DFT results

| crystal | case | theory | remark | result |
|---|---|---|---|---|
| aqueous cleavage of the Si-Ge bond of SiH-Ge at a corner of a ten-atom cage cut from silicon and capped with H, as on a (111) face, with Si elsewhere (a cluster model of SiGe) by F⁻ | microsolvated by 3 extra waters, 1 mol/L etchant, associative route, not the most favorable path found | ωB97M-V/C-PCM//B3LYP-D4 | this method missed its lab check; rough, as a constrained structure stands in for a saddle; ωB97M-V's barriers for Ge and SiGe are far above those from measured etch rates | effective activation Gibbs energy at 25 °C (maximum rise above the lowest preceding minimum, reactants included) 85.2 kJ/mol |
| the aqueous cleavage of the Si-P bond of SiF3-PH2 (a cluster model of phosphorus-doped silicon) by HF2⁻ | 3 further explicit waters, etchant at 1 mol/L, an alternative to the lowest path found, associative path | ωB97M-V/C-PCM//B3LYP-D4 | this method missed its lab check; rough, as a constrained structure stands in for a saddle | effective activation Gibbs energy at 25 °C (maximum rise above the lowest preceding minimum, reactants included) 54.3 kJ/mol |
| Si–H oxidation reaction of SiH(OH)2-H with the HO2⁻ ion in aqueous solution | 3 more waters included explicitly, 1 mol dm⁻³ etchant, oxidation proceeds stepwise | r2SCAN-D4/SMD//B3LYP-D4 | this method missed its lab check | effective activation Gibbs energy at 25 °C (maximum rise above the lowest preceding minimum, reactants included) 34.0 kJ/mol; log₁₀(k_TST/s⁻¹) per bond (25 °C, [etchant] = 1 M) 6.8 |
| the aqueous cleavage of the Mo-O bond of MoO2(OH)-OMoO2OH (a cluster model of MoO3) by HF2⁻ | 4 further explicit waters, etchant at 1 mol/L, an alternative to the lowest path found, a path on which the metal first binds the new group | PBE0-D3(BJ)/SMD//B3LYP-D4 | this method missed its lab check; the metal has fewer neighbors than in many solids, so may react far more easily than its film; the metal may hold too few waters; ωB97M-V's barriers on metals are below measured ones; forms with a further bridge, which can be much lower, were left out | effective activation Gibbs energy at 25 °C (maximum rise above the lowest preceding minimum, reactants included) 30.5 kJ/mol |